Formula & Symmetry & Case & Functional & Remark & Defect formation energy [eV] \\
\hline
SnSi$_4$C$_5$ & I$\bar{4}$, No. 82 & neutral V$_\text{C}$ (next to 3 Si and 1 Sn), 30-atom simulation cell, with respect to the elemental phases & DFT-LDA & doubtful: it includes the strain energy of another functional's geometry & 3.32 \\